Formula	Space group	Method	Result
Zr2TaNb2N5	Imm2	DFT (PBE)	density of states within about 0.2 eV of the Fermi level 0.404 states/eV per atom
Li₂TaNbO₆	No. 148	HSE06@PBE	calculated band gap 4.82 eV